Simulation summary

crystal; system; functional; remark; result
amorphous Ni50Ta50 with one Ni atom replaced by Ti; mean over sites; PBEsol on r2SCAN geometries; "not checked against measurements; a learned potential made the glass; only 2 sites gave a value; sites were chosen for an easy hop of the host's atom"; binding energy to a neighboring Ni vacancy (positive = attractive) 0.10 eV
amorphous In-Zn oxide (In:Zn = 1:2); "O atom (bonded to 2 In and 2 Zn; 3.81 Å from the defect) at interstitial H (charge -1; as H on metal; nearest metals Zn at 1.6 Å, Zn at 1.8 Å, Zn at 2.5 Å, In at 2.9 Å and Zn at 3.3 Å)"; LAK on r2SCAN geometries; "such values missed their lab check; a learned potential made the glass; usually not the lowest form at this charge"; C_Q (e²qQ/h) of ¹⁷O 1.83 MHz